DFT results

- NaNbSe2 (P63/mmc): r²SCAN + SOC r2SCAN gap with the coupling 0.69 eV